First-principles data

infinite-layer LaNiO2 by optPBE-vdW => magnetic moment per atom 0.0 μB/atom
Ba2UNiO6 in Fm-3m, no. 225 by HSE => magnetic moment per atom 0.2 μB/atom
Fe7InN2 in Fm-3m, no. 225, -0.75% biaxial strain in the (001) plane by HISS => magnetic moment per atom 1.7 μB/atom
MnPt9Au2 in P4/mmm, no. 123, +0.75% biaxial strain in the (100) plane by optB88-vdW => magnetic moment per atom 0.4 μB/atom
CeRuSbO in P4/nmm, no. 129 by HSE => magnetic moment per atom 0.2 μB/atom
FeSeSN3Cl2 in P-1, no. 2 by TASK => magnetic moment per atom 0.4 μB/atom
Ir3Fe3Pd in Cmcm, at 3 GPa by TM => magnetic moment per atom 0.0 μB/atom
CsCr5Se8 in C2/m, no. 12, at 0.5 GPa by GGA-PBEsol => magnetic moment per atom 1.1 μB/atom
Pb2FeNbO6 in Fm-3m, +1.6% uniaxial strain along [110] by r²SCAN (remark: not the ground state) => magnetic moment per atom 0.5 μB/atom
FePt3Pd12 in P4/mmm, no. 123 by GGA-PBEsol => magnetic moment per atom 0.3 μB/atom
Mg2CrTaN4 in P2/m, -1.5% uniaxial strain along [100] by r²SCAN => magnetic moment per atom 0.0 μB/atom
Mn2AlB2 MAB phase, -1.2% biaxial strain in the (001) plane by r²SCAN => magnetic moment per atom 0.2 μB/atom
FeO in I4/mmm, no. 139, on the lattice of FeN by DFT-LDA => magnetic moment per atom 0.0 μB/atom
BaLaFeSnO6 in Pc, no. 7, on the lattice of SrLaFeSnO6 by HSE => magnetic moment per atom 0.5 μB/atom
Co4AgRu5 in P4/mmm, no. 123, +1% uniaxial strain along [100] by r²SCAN (remark: doubtful) => magnetic moment per atom 0.8 μB/atom
MnAu4Mg3 in I4/mmm, no. 139 by BEEF-vdW => magnetic moment per atom 0.5 μB/atom
TiIn2AlO6 in R3, +2% biaxial strain in the (0001) plane, other dimensions held by r²SCAN => magnetic moment per atom 0.1 μB/atom
Li3PuO4 in I4/mmm by TM => magnetic moment per atom 0.4 μB/atom
Hf4Fe3Co in Pmmm, no. 47 by mBEEF => magnetic moment per atom 0.2 μB/atom
gamma-MnS in P63mc, no. 186, at 1 GPa by PBEsol+SOC (remark: not the ground state) => magnetic moment per atom 2.4 μB/atom
Mn2Al3Ga3 in C222 by HISS => magnetic moment per atom 0.8 μB/atom
MnFe6Ge in P-6m2, no. 187, +3.6% uniaxial strain along [11-20], other dimensions held by r²SCAN => magnetic moment per atom 2.5 μB/atom
Hg2CrAl3O8 in R-3m, no. 166 by GGA-PBEsol => magnetic moment per atom 0.2 μB/atom
VWMoSe6 in P3m1, no. 156 by GGA-PBEsol => magnetic moment per atom 0.0 μB/atom
TaNbMn2Ni4 in P4/mmm, +0.5% uniaxial strain along [001] by GGA-PBEsol => magnetic moment per atom 0.6 μB/atom
Fe3PtNi2 in Cmmm, +2.4% shear strain between [001] and [100] by AM05 => magnetic moment per atom 1.6 μB/atom
GdCr2Ge2 in I4/mmm, no. 139 by GGA-PBEsol => magnetic moment per atom 1.4 μB/atom
PuGa in I4/mmm, +2.25% uniaxial strain along [110] by PBEsol+SOC => magnetic moment per atom 2.5 μB/atom
Zr2TiVS8 in P-3m1, no. 164, at 4 GPa by DFT-LDA => magnetic moment per atom 0.1 μB/atom
Pt7Co in Fm-3m, no. 225 by optB86b-vdW (remark: doubtful) => magnetic moment per atom 0.5 μB/atom
Ba2CoCuN in P4/mmm, no. 123, on the lattice of Ba2CoAuN by GGA-PBEsol (remark: doubtful) => magnetic moment per atom 0.0 μB/atom
Sc3VO6 in R3, no. 146 by SCAN => magnetic moment per atom 0.2 μB/atom